Simulation summary

formula, symmetry, system, functional, calculated band gap energy at the crystal face [eV]
C7H7KO6S (100), "P-1, no. 2", terminated by H2O2 over 2 H, r2SCAN+rVV10, 3.58
MnNbO4 (100), "C2/m, no. 12", terminated by O over Nb, r2SCAN+U, 0.63
CTAS (Ca3Al3TaSi2O14), -, "(10-10)-oriented surface, terminated by O over Ca", DFT (r2SCAN), 4.14
Mg2C3, C2/m, "(010) surface, ending in Mg2C3 over Mg2C3", DFT (r2SCAN), 1.86
CrCl2, Pnnm, "(110) surface, ending in Cl over Cl and 2 Cr", r2SCAN+U, 1.90
Sr2Ca(BO3)2 (20-1), "C2/m, no. 12", terminated by O over B, DFT (r2SCAN), 4.32
KBrO4, Pnma, "(100) surface, ending in O over K", DFT (r2SCAN), 4.06
monoclinic NiP2, C2/c, "(001) surface, ending in P over Ni", DFT (r2SCAN), 0.00
In4Se3 (010), "Pnnm, no. 58", terminated by InSe over In and Se, r2SCAN+rVV10, 0.41
Nb2Pd3S8 (010), "Pbam, no. 55", terminated by S over Pd and S, DFT (r2SCAN), 0.82
Y3In5S12 (001), "P21/m, no. 11", terminated by S over InS, DFT (r2SCAN), 1.57
GdScO3 (10-11), "P63/mmc, no. 194", terminated by half a plane of Gd over 2 O, DFT (r2SCAN), 3.21